First-principles data

Within r2SCAN+rVV10, Fe₂B(211) deposited on As₂Te₃(201) (remark: this method failed a lab check: work of separation) is found to have a work per unit area to separate the interface into two free surfaces of 1.63 J m-2.